Calculated properties

180-degree domain wall lying in (010) in ferroelectric Pca21 ZrO2, Pbca-type wall configuration (polar layers in register, tetragonal pattern reversed) at a biaxial strain of +2% across the polar axis by r2SCAN (remark: not checked against measurements) -> wall energy 45.1 mJ/m², barrier for the whole wall to move one step (with oxygen crossing the cation plane) 222.1 mJ/m², change in polarization across the wall (with oxygen crossing the cation plane) 145.1 μC/cm²